Computed values

Co6Mg3AlSi2 in Immm / HSE06 / volume per atom: 11.3 Å3/atom